Simulation summary

AlMe3 adsorbed on AlN(0001), with three F for every four top Al atoms, molecular adsorption, coverage 1.00 nm⁻² | r2SCAN+rVV10 (remark: the slab has an unscreened polarization field; a bond of the surface opens) | surface deformation energy: 1.87 eV | ΔE<sub>def</sub> of the adsorbate: 2.98 eV | adsorbate-surface interaction energy E<sub>int</sub> at the adsorbed geometry: -8.34 eV | ΔE<sub>c</sub>,nl on adsorption (nonlocal dispersion term): -0.41 eV
amorphous SiO2 with 4.1 OH per nm², MoO2Cl2 adsorbed on a full inhibitor layer of pyridine (bound by pyridine → pyridine*; 2.1 per nm²), less one molecule per cell,, 1.45 nm² cell | r2SCAN+rVV10 (remark: not checked against measurements; one patch of a glass that a learned potential made; the slab has a lower form) | E<sub>ads</sub> of the molecule (negative = bound): -1.10 eV
anatase-based superlattice with TiO<sub>2</sub> and HfO<sub>2</sub> layers parallel to the (001) plane, 1 and 1 cation planes in turn, stress-free, space group C2, the ideal anatase cell's axes a ≤ b | DFT (PBEsol) (remark: not checked against measurements) | length of lattice vector a: 3.903 Å | unit cell parameter b: 3.903 Å | c lattice parameter: 10.003 Å | unit-cell volume per formula unit (V/Z): 38.09 Å^3 | max(abs(α − 90°), abs(β − 90°), abs(γ − 90°)): 0.4 °
gaseous In(OMe)3, name: trimethoxoindium | ωB97M-V//ωB97X-D3(BJ) (remark: not checked against measurements) | vertical ionization energy: 9.94 eV | ionization energy (adiabatic): 8.93 eV | EA_v: 0.23 eV | electron affinity E(optimized neutral) − E(optimized anion): 1.54 eV | negative-ion vertical detachment energy: 2.70 eV
wurtzite AlN alloyed with Mg and Zr at 16.7% and 16.7% of the cation sites, respectively, (0001) film, in-plane biaxial strain 0%, a single quasi-random Al<sub>32</sub>Mg<sub>8</sub>Zr<sub>8</sub>N<sub>48</sub> configuration | r2SCAN+rVV10 | mean BEC of Al perpendicular to c: 2.62 e | mean BEC of Al along c: 2.74 e | mean BEC of Mg perpendicular to c: 1.84 e | mean BEC of Mg along c: 2.03 e | mean BEC of Zr perpendicular to c: 3.84 e | mean BEC of Zr along c: 4.20 e
hafnon (hafnium(IV) silicate), O monovacancy neighboring a N dopant on an O site (V<sub>O</sub>–N<sub>O</sub>), charge +1, atom: O with 2 Si at 1.65 to 1.83 Å and 1 Hf at 2.25 Å, 3.0 Å from the defect | r2SCAN meta-GGA | net Bader charge on O in the ground state: -1.60 e | change in O Bader charge relative to the perfect crystal: -0.12 e
C_i near the SiO<sub>2</sub>/4H-SiC(11-20) interface, 4.7 Å into the amorphous SiO2 from interface 1, bonded to 2 O + 1 Si at charge +2, bonded to 1 O + 2 Si at charge -2, Fermi level at the VBM of 4H-SiC, against graphite | r2SCAN meta-GGA (remark: one site in one model; includes a wider rearrangement of the stack; the defect moves or rebonds away from this site; not converged with the cell's size; not checked against measurements) | ΔH<sub>f</sub> (q = +1): 4.34 eV
metal-ferroelectric-metal stack of (001)-oriented P4mm BaTiO<sub>3</sub> and Pt(001) electrodes at zero bias, 16 cation planes thick, ending in TiO2 below and BaO above, fcc Pt strained to fit the film, abrupt single-domain model, polarized toward the top interface, planes counted from the interface that the polarization points away from | r2SCAN+rVV10 (remark: not checked against measurements) | layer-resolved out-of-plane cation–anion polar shift (cation layer 7): 0.16 Å | layer-resolved out-of-plane cation–anion polar shift (cation layer 8): 0.16 Å | layer-resolved out-of-plane cation–anion polar shift (cation layer 9): 0.16 Å | layer-resolved out-of-plane cation–anion polar shift (cation layer 10): 0.16 Å | layer-resolved out-of-plane cation–anion polar shift (cation layer 11): 0.16 Å | layer-resolved out-of-plane cation–anion polar shift (cation layer 12): 0.16 Å
freestanding (110)-oriented film of rocksalt MgO (Fm-3m, 16 cation layers thick), unpassivated | r2SCAN+rVV10 (remark: not checked against measurements; the k-mesh can miss a band edge) | electron affinity from the bulk CBM, averaged over both surfaces: 0.08 eV
β-trisilicon tetranitride (P6<sub>3</sub>/m, hexagonal), N monovacancy neighboring a Ti dopant on a Si site (V<sub>N</sub>–Ti<sub>Si</sub>), charge 0, spin 1/2, on the N site with 3 Si at a mean 1.73 Å, about Cs symmetry, nucleus: N with 3 Si at 1.76 to 1.77 Å and 1 Ti at 2.75 Å, 2.75 Å from the atom with the most spin | DD-PBE0 on HSE06 geometries | ¹⁴N isotropic hyperfine coupling constant: 20.3 MHz | b(¹⁴N) in A∥ = a + 2b: 2.22 MHz | ¹⁴N nuclear quadrupole coupling constant: -2.09 MHz | spin density integrated over the atom's Voronoi cell: 0.048 electrons
amorphous In2O3, O atom (bonded to 4 In; to 3 In without the defect; 3.40 Å from the defect) at an O vacancy holding one H (charge -1; as H on metal; the missing O was bonded to 3 In; nearest metals In at 1.8 Å, In at 1.9 Å, In at 2.2 Å, In at 3.5 Å and In at 3.5 Å) | LAK on r2SCAN geometries (remark: such values missed their lab check; a learned potential made the glass; it may ionize in a larger cell; metals trap two of the electrons, and in HSE06 such forms are almost never as stable as charge +1) | oxygen-17 quadrupolar coupling C_Q: -2.59 MHz
Gd-doped wurtzite AlN with Gd on 33.3% of cation sites, (0001)-oriented film at -1% biaxial strain, single Al<sub>32</sub>Gd<sub>16</sub>N<sub>48</sub> special quasirandom structure, monodomain | DFT-LDA (remark: not checked against measurements) | stiffness matrix element C11: 246 GPa | stiffness matrix element C12: 135 GPa | stiffness matrix element C13: 129 GPa | stiffness matrix element C33: 244 GPa | stiffness matrix element C44: 59 GPa